formula & space group & case & method & remark & result \\
\hline
CsCaBiBr6 & P-31m, #162 & - & HSE06 & - & density 3.712 g/cm³; mean distance to the nearest neighbour 2.960 Å; lattice constant a 7.657 Å; lattice constant c 15.18 Å \\
Co3Zn & R-3m, #166 & - & PET-OMat-S (machine-learned potential) & - & elastic constant C44 55.93 GPa; Poisson's ratio (Hill average) 0.305; longitudinal speed of sound in a polycrystal 5.234 km/s; transverse speed of sound in a polycrystal 2.773 km/s; elastic Debye temperature 408.4 K \\
AlGa3Sn4Se4 & Pm, #6 & cell parameters taken from AlGa3Sn4Te4 & r2SCAN+rVV10 & - & calculated band gap 0.0 eV \\
Ge7Si4C3 & R3m, #160 & biaxially strained by +2.4% in the (0001) plane & PET-OMat-S (machine-learned potential) & - & volume 18 Å³/atom \\
Ir3Si4 & C2/m, #12 & - & PBEsol & - & formation energy -0.5 eV/atom \\
Ge2SnSe2Te2 & C2/m, #12 & - & vdW-DF-cx & - & formation energy -0.1 eV/atom \\
tin disulfide & P21/c, #14 & - & HSE06+D3 & - & volume 29 Å³/atom \\
Co2BiO6 & P-31m, #162 & - & PET-OMat-S (machine-learned potential) & without LO-TO splitting & highest zone-center phonon 596 cm-1 \\
Cs2AuH5 & I4mm, #107 & - & MS2 & - & calculated band gap 1.7 eV \\
KRbSe2O8F2 & P1, #1 & - & HSEsol & - & calculated smallest direct gap 5.194 eV \\
InCuAl2O4 & P-6m2, #187 & - & LDA & - & formation energy -2.4 eV/atom \\
Pb5ZnSTe5 & P3m1, #156 & - & PET-OMAD-S (machine-learned potential) & - & volume 39 Å³/atom \\